First-principles data

1. monoclinic hafnium dioxide (space group P2₁/c, No. 14), Zr replacing Hf adjacent to W replacing Hf, charge +1, spin 1/2, about C1 symmetry, nucleus: O with 1 W at 1.95 Å and 2 Hf at 2.12 to 2.21 Å, 1.95 Å from the atom with the most spin: PBEsol on HSE06 geometries isotropic ¹⁷O hyperfine constant A_iso 1.41 MHz, ¹⁷O dipolar hyperfine coupling T (A∥ = a_iso + 2T) -5.42 MHz, CQ(¹⁷O) -2.42 MHz, integrated spin magnetization in the atom's Voronoi volume 0.039 electrons
2. θ-aluminium oxide (space group C2/m, No. 12), Hf replacing Al adjacent to F replacing O, charge -1, spin 1/2, on the O site with 3 Al at a mean 1.83 Å and the Al site with 6 O at a mean 1.93 Å, about C1 symmetry, nucleus: O with 3 Al at 1.79 to 2.03 Å and 1 Hf at 2.19 Å, 2.19 Å from the atom with the most spin: DD-PBE0 on HSE06 geometries isotropic ¹⁷O hyperfine constant A_iso -17.3 MHz, ¹⁷O dipolar hyperfine coupling T (A∥ = a_iso + 2T) -6.79 MHz, CQ(¹⁷O) 1.99 MHz, integrated spin magnetization in the atom's Voronoi volume 0.057 electrons